Simulation summary

Calculations on tetragonal LiCu$_{2}$SbS$_{4}$ (I$\bar{4}$2m) with HSE06 yield a calculated smallest direct band-gap energy E$_{g}$,dir of 1.25 eV and a calculated energy gap including spin-orbit interaction of 1.24 eV. Calculations on the (001) surface of Pd3PtBi4 (Cm) with r2SCAN yield a specific surface energy of 0.5 J/m^2. With BEEF-vdW, on RPBE's structures, we obtain for the (20-1) surface of Fe6BP (C2) an energy of adsorption E$_{ad}$ of oxygen at the BEEF-vdW level of -0.04 eV. Calculations on triclinic Zr$_{7}$N$_{8}$ (P$\bar{1}$) with OFR2 yield an enthalpy of formation of -1.9 eV per atom. Calculations on tetragonal NbPd$_{6}$Al (P4/mmm) with r2SCAN yield an average volume per atom of 15 Å3/atom. Calculations on orthorhombic Ga$_{2}$SnO$_{4}$ (Ama2) with r2SCAN yield a low-frequency dielectric constant of 15. With r2SCAN, we obtain for zinc blende beryllium telluride an average volume per atom of 23 Å3/atom. With r2SCAN, we obtain for the (131) surface of orthorhombic Zr$_{6}$Sb$_{2}$N (Amm2) a specific surface energy of 1.2 J/m^2. Calculations on a neutral vacancy on the Cu sublattice in monoclinic CuCd$_{2}$AlSeS$_{3}$ (Cm) with r2SCAN yield a net moment change per monovacancy (ΔM$_{vac}$) of 1 μB. Calculations on the (012) surface of monoclinic Ta$_{2}$NiAs (P2$_{1}$/m) (spin-paired calculation) with r2SCAN yield a specific surface energy of 1.9 J/m^2. With r2SCAN, we obtain for orthorhombic Li$_{3}$IrO$_{4}$ (Cmmm) a magnetic moment per atom of 0.0 μB per atom. Calculations on monoclinic Nb$_{2}$Cr$_{2}$C$_{3}$ (C2/m) with PBEsol yield an average volume per atom of 11 Å3/atom.